DFT results

Within HSE06 ΔSCF on r2SCAN+rVV10 geometries, a surface O atom (bonded to Hf, and to Si of the adsorbate; accepting an H bond from O; 1.0 Å below the adsorbate-free surface's top heavy atom) beside reacted SiI4 (split into I3Si (on O) and I (on Hf)) on amorphous HfO2 surface at a coverage of 6.7 OH per nm² (coverage 0.84 × 10¹⁴ cm⁻²) (remark: its lab check passed, but had no case like this; one small patch, and a learned potential made the glass; other products may be lower) is found to have a binding energy Eb of the oxygen 1s level with respect to the vacuum level of the surface without adsorbates (calibrated to one measured line) of 535.76 eV and an O 1s binding energy shift relative to the substrate peak of 1.41 eV.